* HfZrO4 (space group No. 7), defect pair of substitutional Al on the Zr site and substitutional Sc on the Hf site, polar orthorhombic phase, Hf and Zr in alternate (001) planes, charge -1, spin 1/2, about C1 symmetry, nucleus: Zr with 7 O at 2.03 to 2.31 Å, 4.72 Å from the atom with the most spin: HSE06 hybrid DFT (remark: this charge is never the stable one) quadrupolar coupling constant of ⁹¹Zr 23.7 MHz, quadrupolar asymmetry parameter ηQ 0.84, integrated spin magnetization in the atom's Voronoi volume 0.001 electrons
* monoclinic ZrO2, defect pair of substitutional Al on the Zr site and substitutional N on the O site, charge +3, spin 1/2, on the O site with 3 Zr at a mean 2.09 Å, about C1 symmetry, nucleus: Zr with 7 O at 2.07 to 2.31 Å, 3.23 Å from the atom with the most spin: HSE06 hybrid DFT quadrupolar coupling constant of ⁹¹Zr -45.2 MHz, quadrupolar asymmetry parameter ηQ 0.13, integrated spin magnetization in the atom's Voronoi volume 0.012 electrons, integrated s spin density inside the atomic PAW sphere 0.003 electrons, site-projected net spin of p character (PAW sphere) 0.002 electrons, integrated d spin density inside the atomic PAW sphere 0.006 electrons